hexagonal close-packed K by PBE+D3(BJ) (remark: doubtful: it includes the strain energy of another functional's geometry) -> structural energy difference ΔE relative to the bcc phase -4.49 meV per atom
In (space group Fm-3m) by PW91 (remark: doubtful: it includes the strain energy of another functional's geometry) -> structural energy difference ΔE relative to the bcc phase -7.28 meV per atom
Ta (space group Pm-3n) by PET-OMat-S (machine-learned potential) -> structural energy difference ΔE relative to the bcc phase 8.27 meV per atom
face-centered cubic Mo by GGA-PBEsol (remark: doubtful: it includes the strain energy of another functional's geometry) -> structural energy difference ΔE relative to the bcc phase 465.9 meV per atom
Ni (space group Fm-3m) by LAK (remark: doubtful: it includes the strain energy of another functional's geometry) -> structural energy difference ΔE relative to the bcc phase -129.8 meV per atom
omega-phase Ti by SevenNet-l3i5 (machine-learned potential) -> structural energy difference ΔE relative to the bcc phase -5.81 meV per atom
Co (space group Fm-3m, no. 225), started as fcc by PET-OMat-S (machine-learned potential) -> structural energy difference ΔE relative to the bcc phase -84.61 meV per atom
face-centered cubic Cu by MACE-MPA-0 (machine-learned potential) -> structural energy difference ΔE relative to the bcc phase -35.49 meV per atom
hcp Fe by r²SCAN (remark: doubtful: it includes the strain energy of another functional's geometry) -> structural energy difference ΔE relative to the bcc phase 883.5 meV per atom
Cr (space group Fm-3m) by ADP (force field) -> structural energy difference ΔE relative to the bcc phase 86.17 meV per atom
hcp Nb by r²SCAN (remark: doubtful: it includes the strain energy of another functional's geometry) -> structural energy difference ΔE relative to the bcc phase 310.6 meV per atom
Ba (space group I4/mmm, no. 139) by PET-OMAD-S (machine-learned potential) -> structural energy difference ΔE relative to the bcc phase -1.46 meV per atom
face-centered cubic Zr by MEAM (force field) -> structural energy difference ΔE relative to the bcc phase 35.71 meV per atom
Cs (space group P63/mmc) by MS2 (remark: doubtful) -> structural energy difference ΔE relative to the bcc phase -4.42 meV per atom
Li (space group Fm-3m) by GGA-PBE (remark: doubtful: it includes the strain energy of another functional's geometry) -> structural energy difference ΔE relative to the bcc phase -5.45 meV per atom
Be (space group P4_2/mnm, no. 136) by PET-OMat-S (machine-learned potential) -> structural energy difference ΔE relative to the bcc phase -43.19 meV per atom